Computed values

hexagonal WTe₂ (tungsten telluride) (P6̄m2, no. 187) was studied in r2SCAN shifted to the HSE06 gap+SOC, where its long-wavelength refractive index equals 3.72, its electronic contribution to the dielectric constant equals 13.8, its index of refraction at 589 nm equals 4.14, its static electronic birefringence equals 0.837, its Δn(589 nm) equals 0.769 and its lowest photon energy with direct absorption coefficient α_dir ≥ 1 μm⁻¹ equals 1.14 eV.
monoclinic Nb₂LaO₆ (C2/m, no. 12) was studied in r²SCAN, where its net magnetic moment μ equals 0.00 μ_B/atom.
monoclinic YLa₂C₆ (C2/m, no. 12) was studied in r²SCAN, where its V/N equals 16.0 Å³/atom.
Within r²SCAN, orthorhombic Pd₂CuS₄ (Cmmm, no. 65) is found to have a CIELAB lightness of 81, a CIELAB a* of 0.00, a b* coordinate in CIELAB colour space of 6 and a C*ab of 6.
V3O2(BO3) (P21212) was studied in r2SCAN+U, where its first-neighbor distance r(B–O) equals 1.38 Å and its first-neighbor distance r(V–O) equals 1.96 Å.
Within r2SCAN+U, triclinic MnBi₂F₁₂ (P1, no. 1) is found to have a V/N of 13.4 Å³/atom.
orthorhombic PuMnKSe₃ (Cmcm, no. 63) was studied in r2SCAN+rVV10, where its net magnetic moment μ equals 0.00 μ_B/atom.
tetragonal CuIrYGe₂ (I4̄m2, no. 119) was studied in r²SCAN, where its worst-axis ρ0λ equals 16.5 ×10⁻¹⁶ Ω m².
Within r2SCAN+rVV10, orthorhombic Nd₂Te₃ (neodymium sesquitelluride) (Pnma, no. 62) is found to have a bulk modulus B of 55 GPa.
Within r²SCAN, cubic In₂La₆CO (Fm3̄m, no. 225) is found to have a Fermi-level DOS projected onto La 5d orbitals (per eV per La atom) of 0.61, a Fermi-level DOS projected onto La 4f orbitals (per eV per La atom) of 0.056, a Fermi-level DOS projected onto In 5s orbitals (per eV per In atom) of 0.002, a Fermi-level DOS projected onto In 5p orbitals (per eV per In atom) of 0.17, a Fermi-level DOS projected onto C 2p orbitals (per eV per C atom) of 0.045 and a Fermi-level DOS projected onto O 2p orbitals (per eV per O atom) of 0.028.
monoclinic CaKBO₃ (C2/m, no. 12) was studied in r²SCAN, where its conduction-band effective mass equals 0.63 mₑ.
hexagonal VTiCAs (P6₃mc, no. 186) was studied in r²SCAN (remark: metallic, and in good metals electrons carry most of the heat), where its bulk/shear modulus ratio equals 1.47, its speed of longitudinal sound waves equals 7.79 km/s, its transverse acoustic velocity equals 4.65 km/s, its mean sound velocity vm equals 5.15 km/s, its Debye temperature equals 661 K and its glass limit of κ_lat equals 1.8 W/(m K).
Within r²SCAN, orthorhombic VRaN₂ (Cmce, no. 64) is found to have a principal EFG component Vzz at the Ra site of -27.7 ×10²¹ V/m², a quadrupole asymmetry parameter for radium of 0.44, a principal EFG component Vzz at the V site of -5.48 ×10²¹ V/m², a quadrupole asymmetry parameter for vanadium of 0.93, a magnitude of e²qQ/h at the V site of 6.89 MHz and a highest NQR transition frequency for V of 1.34 MHz.
Within r²SCAN, cubic Rh₂CaO₄ (Fd3̄m, no. 227) is found to have a formation energy relative to the convex hull of 67 meV per atom, an E_coh of 5.07 eV atom⁻¹ and a mass per unit volume of 5.90 g/cc.
Within r²SCAN, rhombohedral Zn₂Ti₅C₃ (R3̄m, no. 166) is found to have an interband imaginary permittivity ε″ at 0.5 eV of 51, an interband imaginary permittivity ε″ at 0.75 eV of 50, an interband imaginary permittivity ε″ at 1 eV of 28, an interband imaginary permittivity ε″ at 1.25 eV of 22, an interband imaginary permittivity ε″ at 1.5 eV of 16 and an interband imaginary permittivity ε″ at 2 eV of 12.
rhombohedral Sn₃Cu₃S₈ (R3̄m, no. 166) was studied in r²SCAN, where its worst-axis ρ0λ equals 139 ×10⁻¹⁶ Ω m² and its charge-current spin polarization Pj equals -100 %.